DFT results

At the r2SCAN molecular dynamics level, the recoil ejection of Ga from the surface of bare GaN(10-10) surface (T = 0 K, cell area A = 0.99 nm², E_recoil = 10.3 eV, outward and ⊥ surface, Ga bound to 3 substrate N atoms, height −0.26 Å relative to the topmost atom, single trajectory) shows a magnetic moment within the Ga's atomic spheres (at 9.87 fs) of 0.00 μB, a magnetic moment within the Ga's atomic spheres (at 21.14 fs) of 0.28 μB, a magnetic moment within the Ga's atomic spheres (at 34.19 fs) of 0.05 μB, a magnetic moment within the Ga's atomic spheres (at 46.35 fs) of 0.02 μB, a magnetic moment within the Ga's atomic spheres (at 62.44 fs) of 0.02 μB and a magnetic moment within the Ga's atomic spheres (at 79.28 fs) of 0.02 μB.